DFT results

Hf2CoRu3Si4 (C222) by PET-OMat-S (machine-learned potential) => formation enthalpy -0.71 eV per atom
LiBiF6 (R-3) by DFT (PBEsol) => static dielectric constant ε0 6.1
SiGeN2O (P2_1) by DFT (PBEsol) (remark: doubtful) => orientationally averaged effective hole mass (harmonic average) 1.974 m0
wurtzite GaN, biaxially strained by +2.4% in the (0001) plane by r2SCAN meta-GGA => elastic strain energy 17.09 meV atom⁻¹, mean in-plane normal stress in the tension-positive convention 9.634 GPa